amorphous indium gallium zinc oxide with an atomic ratio of In:Ga:Zn = 2:2:1, O atom (neighbours Ga at 1.86 Å (which has 4 O), In at 2.10 Å (5 O), In at 2.13 Å (6 O)), quenched structure 5, no defects, broadening of 1 eV, energy axis shifted so the ZnO peak matches experiment by r2SCAN with half a core hole (remark: not checked against measurements; a learned potential made the glass) -> absolute height of the 1st of 3 peaks in the oxygen K-edge absorption spectrum 0.87 Mb, peak absorption cross section at the oxygen K edge (2nd peak out of 3) 0.96 Mb, oxygen K-edge X-ray absorption cross section at peak 3 of 3 0.54 Mb
aminated monoclinic HfO2(001) with 3.8 × 10¹⁴ cm⁻² bridging NH2 and 3.8 × 10¹⁴ cm⁻² bridging OH, O atom (in HO2; bonded to H and O; donating an H bond to O) of reacted O3 (split into HO2 (with H from the slab, on Hf) and H2NO (with NH2 from the slab, with no bond to the surface)), adsorption density 0.95 nm⁻² by PBEsol ΔSCF on r2SCAN+rVV10 geometries (remark: its lab check passed, but had no case like this; the surface is metastable, as it has a lower form; other products may be lower; less sure, as electrons probably drifted into a level that the hole pulls down) -> E_B(O 1s) (adsorbate-free surface E_vac = 0, calibrated to one experimental line) 537.47 eV, O 1s core-level shift with respect to the substrate line 2.65 eV
adsorbate-free TiN(100), ordered monolayer of the amine C10H6F17N (R-NH2 → RNH2*, R = 1H,1H,2H,2H-perfluorodecyl), 2-molecule cell, 3.74 molecules/nm² by rev-vdW-DF2 (remark: this kind of calculation missed its lab check) -> monolayer thickness (top atom of the uncoated surface to top atom of the molecules, excluding H) 15.1 angstrom
W(CO)6 on OH/H-terminated Ge(100)-(2×1), one of each per dimer, with the OH groups all on one side of the dimer row, molecular adsorbate, areal density 0.78 nm⁻² by RPBE-D3//r2SCAN+rVV10 (remark: not checked against measurements) -> binding energy to the surface (negative if bound) -0.51 eV
otherwise hydrogen-covered silicon (110) face, band of the Ge-H stretch of GeH3 bonded to Ge (mixed with the Si-H stretch of SiH bonded to three Si; 2 modes per cell) at the reacting site after the step Ge2H6(g) → GeH3* + GeH3* (at two bonded surface atoms (bare Ge and bare Ge)), A_cell = 1.3 nm² by rev-vdW-DF2 (remark: the product may have lower forms) -> intensity-weighted mean harmonic frequency 2081 cm⁻¹
ruthenium interstitial in amorphous SrTiO3, charge state +2, averaged over cells by DFT-r2SCAN (remark: a learned potential made the glass) -> Bader net charge q_B of Ru at the initial site of the migration path 1.08 e, total magnetic moment in the initial state of migration 1 μ_B, first-neighbor distance of Ru at the starting point of the migration path 2.00 angstrom, strain energy of the glass in the initial state of migration 3.13 eV
Si3N4/Al0.25Ga0.75N stack with interfaces on the polar Al0.25Ga0.75N faces, N atom (bonded to 2 Al at 1.83 to 2.02 Å and 2 Ga at 1.90 Å; 4.6 Å from the defect's centre; 1.3 Å into the Al0.25Ga0.75N from the interface at the N face (000-1) of Al0.25Ga0.75N) at an N vacancy (charge 0; spin moment 1 μB; 5.8 Å into the Al0.25Ga0.75N from the interface at the N face (000-1) of Al0.25Ga0.75N) in a stack by DFT-HSE06 (remark: one small model of the interface) -> N IAO charge (ground state) -1.01 e
HCOOH* dissociation into HCO* and OH* on Pt(111) by RPBE//rev-vdW-DF2 -> reaction barrier measured from the adsorbed reactant 1.13 eV, E_TS − E(gas-phase reactant) 1.16 eV
2H-AlN, Na-for-Al substitution (NaAl), charge q = 0, electron spin 1, symmetry ≈ Cs by DD-PBE0 on HSE06 geometries -> total net spin on aluminum atoms 0.00 electrons, total net spin on nitrogen atoms 1.94 electrons, total net spin on sodium atoms 0.06 electrons
hexagonal wurtzite AlN with a cation-site Ti fraction of 8.33% and an anion-site C fraction of 8.33%, zero stress, one Al44Ti4C4N44 SQS supercell, coherent switching path through the planar layered-hexagonal structure by DFT-r2SCAN (remark: not checked against measurements) -> barrier height for polarization switching 182.1 meV per formula unit, relative energy of the reversed state (initial state = 0, dopants not redistributed) 8.0 meV per formula unit, spontaneous polarization P_s (half the switched charge along c) 131.9 μC/cm²
Q³ α-cristobalite SiO2(101) surface (4.9 SiOH nm⁻²), band of the O-H stretch of weakly hydrogen-bonded OH bonded to Hf and Si (one mode per cell) at the reacting site after the step Si-O-H* + HfCl4 → Si-O-HfCl3* + HCl (earlier: SiCl4 binds at O-H and loses Cl as HCl, then H2O replaces the grafted group's Cl with OH, releasing HCl (three times)), A_cell = 1.6 nm² by DFT-PBEsol (remark: not checked against measurements; the product may have lower forms; rough, from few k-points) -> infrared band strength per cell, summed over the two in-plane axes 340 km/mol
Si/Si0.75Ge0.25(001) pseudomorphic heterostructure, Si atom (bonded to 4 Si at 2.35 to 2.37 Å; 2.9 Å from the defect's centre; 7.6 Å into the Si0.75Ge0.25 from the interface) at interstitial H (charge -1; 7.7 Å into the Si0.75Ge0.25 from the interface) in a stack by HSE06 ΔSCF (remark: atoms' shifts narrowly missed their lab check; one small model of the interface; the frozen core made Si's shifts 12% too large in test molecules) -> Si 2p binding energy shift referenced to the average in the interior of defect-free Si0.75Ge0.25 -0.30 eV
breakdown of CH2C(O)CHC(C)O already adsorbed on rhodium (100) into CH2C(O)CHCO* and adsorbed C by harmonic transition-state theory on optB88-vdW//rev-vdW-DF2 (remark: the same calculation in rev-vdW-DF2 missed its lab check on barriers) -> log10(k_f/s⁻¹) at 200 °C 3.5, log10(k_f/s⁻¹) at 300 °C 5.3, log10(k_f/s⁻¹) at 400 °C 6.5, lg(k_rev/s⁻¹) at 300 °C, site-normalised, unit coverages -2.6
gas-phase formation of RuHF4 and SiF(CH3)3 from RuF5 and SiH(CH3)3 via ligand exchange by transition-state theory with Eckart tunneling on PBE0-D3(BJ)//ωB97X-D3(BJ) (remark: not checked against measurements; in ωB97M-V at 300 °C it's limited by collisions, so only an upper bound; overstated, as the saddle lies below the reactants) -> common logarithm of the high-pressure limiting rate coefficient in cm³ molecule⁻¹ s⁻¹ at 100 °C -9.5, common logarithm of the high-pressure limiting rate coefficient in cm³ molecule⁻¹ s⁻¹ at 200 °C -9.5, common logarithm of the high-pressure limiting rate coefficient in cm³ molecule⁻¹ s⁻¹ at 300 °C -9.4, common logarithm of the high-pressure limiting rate coefficient in cm³ molecule⁻¹ s⁻¹ at 400 °C -9.4
initially bare rutile GeO2(110), after replacing 2.8 O per nm² by 2 Cl each, 1.07 nm² cell by rev-vdW-DF2//r2SCAN+rVV10 (remark: sensitive to the slab's thickness) -> modification-induced vacuum level shift, measured against the potential deep inside the slab 0.00 eV
amorphous Al2O3 with 7.2 F per nm², ligand transfer F* + AlCl2(CH3) → Cl* + AlFCl(CH3), which hands Cl to a top Al atom (originally bonded to 2 O and 2 F), 1.11 nm² cell by transition-state theory on r2SCAN+rVV10 (remark: this method missed its lab check on barriers; a higher saddle may lie on the way; one patch of a glass that a learned potential made; the products lie above the transition state; the surface is metastable, as it has a lower form) -> log10 of the rate coefficient in s⁻¹ for crossing the activation barrier from the adsorbed state, 150 °C 4.8, log10 of the rate coefficient in s⁻¹ for crossing the activation barrier from the adsorbed state, 250 °C 6.3, log10 of the rate coefficient in s⁻¹ for crossing the activation barrier from the adsorbed state, 350 °C 7.3
cubic GaP, Hf-for-Ga substitution (HfGa), net magnetization 1 μB (q = 0), 2 μB (q = -1) by DD-r2SCAN (remark: such values missed their lab check) -> E_rel (q = 0, from the q = -1 geometry) 0.07 eV, Huang–Rhys factor S for relaxation in charge state 0 from the geometry of charge state -1 3.0, energy of the effective phonon mode at charge 0, 1D configuration coordinate for the 0/-1 transition 19 meV, E_rel (q = -1, from the q = 0 geometry) 0.07 eV, Huang–Rhys factor S for relaxation in charge state -1 from the geometry of charge state 0 2.9, energy of the effective phonon mode at charge -1, 1D configuration coordinate for the 0/-1 transition 19 meV
amorphous InGaZnO4 with 6.9 OH per nm², band of the symmetric Si-Cl stretch of Cl bonded to Si (mixed with the skeletal bend at Si bonded to two Cl, O and Si; Si-Si stretch of Si bonded to three Cl and Si; the 3rd highest in wavenumber of 3 such; one mode per cell) at the reacting site after the step O-H* + Si2Cl6 → O-Si(SiCl3)Cl2* + HCl (SiCl3 = trichlorosilyl), 1.2 nm² cell by rev-vdW-DF2 (remark: such values missed their lab check in r2SCAN+rVV10; one small patch, and a learned potential made the glass; the product may have lower forms) -> harmonic frequency ω 353 cm⁻¹
La2O3 (0001) (hexagonal, hydroxylated, 10.0 OH/nm²), reaction O-La(iPrCp)2* + H2O → O-La(iPrCp)(OH)* + iPrCpH (co-reactant's ligand exchange; following O-H* + La(iPrCp)3 → O-La(iPrCp)2* + iPrCpH; the grafted La is bonded to one O and two OH of the surface), lateral cell area of 1.20 nm² by HSE06-D3(BJ)//r2SCAN+rVV10 (remark: r2SCAN+rVV10 missed its lab check on barriers; the barrier may be largely the molecule's release from another site) -> activation barrier relative to the adsorbed state 0.86 eV, TS energy vs. separated reactants 0.16 eV, reverse reaction barrier relative to the adsorbed product state 0.13 eV
a free-standing (010) film of 6 cation layers cut from polar orthorhombic (Pca21) ZrO2, polar axis c, 2×1 cell, bare, doped with 1 Si for Zr per 54 Å² cell, dopants in the middle layers by r2SCAN on r2SCAN+rVV10 geometries (remark: not checked against measurements) -> solution energy with α-cristobalite consumed and monoclinic ZrO2 released 0.800 eV per Si, absolute change in vacuum-level offset upon doping 0.09 eV
cubic BAs (F-43m), substitutional Fe on the B site at the As-core 30° Shockley partial, Burgers vector 1/6⟨112⟩, line along ⟨110⟩, glide plane (111), core structure: glide set, with its core atoms paired along the line, one defect per 13.5 Å of line by DFT-r2SCAN (remark: this method missed its lab check in Si; the core shifts or is rebuilt, so it depends on the defects' spacing; the clean dislocation would itself be charged; includes the potential of a charged line, which depends on the cell) -> binding energy to the dislocation (positive = attractive) for a mid-gap Fermi level, charge state -2 at the core and -1 in the bulk 1.68 eV
amorphous indium gallium oxide with an atomic In:Ga ratio of 1:1, O atom (bonded to 3 In; to 2 In and 1 Ga without the defect; 3.07 Å from the defect) at interstitial H (charge -1; as a hydroxyl; nearest metals Ga at 2.3 Å, Ga at 2.5 Å, In at 2.5 Å, In at 3.2 Å and In at 3.2 Å) by DFT-r2SCAN (remark: such values missed their lab check; a learned potential made the glass; metals trap two of the electrons, and in HSE06 such forms are almost never as stable as charge +1; includes a lasting rearrangement of the glass) -> ¹⁷O C_Q 2.44 MHz, asymmetry η_Q of the quadrupole coupling tensor 0.37
C diffusion along the coincidence interface of Ru(0001) with N-terminated WC-type TaN(0001), domain-matched at 16:13 surface unit cells, 13.9° twist, TaN carrying strains of 2.2% and 2.2% by DFT-r2SCAN (remark: this method missed its lab check; an idealized interface) -> energy of substitutional C relative to the lowest-energy C configuration there 0.47 eV, energy of C in the interstitial position above its ground-state configuration there 0.00 eV
TaF4 on Si-terminated TaSi2(10-12) with 15.7 preadsorbed Si atoms per nm², lateral cell area: 1.53 nm² by rev-vdW-DF2 (remark: the surface itself rearranges; the layer rearranges into a lower form than its reference; the layer is metastable) -> q_ads (Bader) 0.06 e, adsorption-induced work function change 0.35 eV, highest harmonic wavenumber of the adsorbate 643 cm⁻¹
bond scission N2O(a) → N2(a) + O(a) on Ru(0001) with an ethylbenzene adlayer of 1.3 molecules/nm², 1.59 nm² cell, PhEt: ethylbenzene by rev-vdW-DF2 (remark: this method missed its lab check on clean surfaces' barriers; the clean surface's value is doubtful; the clean surface's cell may differ in width) -> TS energy shift, covered minus clean surface, gas-referenced -0.09 eV
polar Pca2₁ phase of Hf0.5Zr0.5O2 with 3.12 cat.% Be and compensating vacancies on 1.56% of O sites, (111)-oriented film at 0% biaxial strain, single Zr16Hf15BeO63 special quasirandom structure, lowest unconstrained polarization-switching path found for 32 formula units by DFT-r2SCAN (remark: not checked against measurements) -> barrier height for polarization switching 30.5 meV per formula unit
interface-adjacent O vacancy for o-HfO2(100) on a-SiO2, z = 3.3 Å into a-SiO2 (z = 0 at interface 2), bonding neighbors: 2 Si by TASK (remark: one site in one model; a metastable level in HSE06; the same calculation in HSE06 missed its lab check) -> E_t − E_V (+2/+1, o-HfO2) 1.44 eV, E_t − E_V (+1/0, o-HfO2) 0.36 eV
gas-phase reaction of Ir(Me-amd)(CO)2 with SiH2Cl2 by oxidative addition to form Ir(Me-amd)(SiH2Cl)Cl(CO)2, Me-amd: N,N'-dimethylacetamidinate by ωB97M-V//ωB97X-D3(BJ) (remark: this method missed its lab check on activation energies) -> enthalpy barrier at 298 K with respect to the free reactants on the singlet potential energy surface 66.6 kJ mol⁻¹
the gas-phase ligand exchange PtH2(MeCp)(CH3) + BH3 → PtH3(MeCp) + BH2CH3 by transition-state theory with Eckart tunneling on PBE0-D3(BJ)//ωB97X-D3(BJ) (remark: not checked against measurements) -> common logarithm of the high-pressure limiting rate coefficient in cm³ molecule⁻¹ s⁻¹ at 100 °C -20.7, common logarithm of the high-pressure limiting rate coefficient in cm³ molecule⁻¹ s⁻¹ at 200 °C -19.1, common logarithm of the high-pressure limiting rate coefficient in cm³ molecule⁻¹ s⁻¹ at 300 °C -18.1, common logarithm of the high-pressure limiting rate coefficient in cm³ molecule⁻¹ s⁻¹ at 400 °C -17.3
bilayer of BiTeBr (Te-Bi-Br from the bottom) in AbC AcB stacking, registry given bottom first, anions in caps by DFT (LDA) (remark: not checked against measurements) -> VBM relative to the vacuum level above -6.557 eV, energy of the conduction band bottom with the top-side vacuum level set to zero -5.531 eV
conversion of adsorbed CH2CHCHO and adsorbed oxygen into adsorbed CH2CHCO and adsorbed OH on Ni(111) by RPBE//rev-vdW-DF2 (remark: not checked against measurements) -> ΔE_rxn (species adsorbed separately) 0.24 eV
solid Al(C14H23N2O2)(Me)2 (C14H23N2O2 has SMILES CC(C1=NC(C(C)C)CO1)=C1[N-]C(C(C)C)CO1), molecular crystal structure, sp. gr. P212121, primitive cell containing 8 f.u. by rev-vdW-DF2 (remark: this method missed its lab check on differences between like compounds; this functional's sublimation energies depend on the pseudopotentials) -> static sublimation energy without vibrational contributions 121.0 kJ mol⁻¹, approximate solid-to-gas enthalpy change at 298 K (static energy change − 2RT) 116.1 kJ mol⁻¹, negative of the intermolecular lattice energy 125.0 kJ mol⁻¹, ΔE_relax (isolated molecule, crystal geometry → optimized geometry) -3.9 kJ mol⁻¹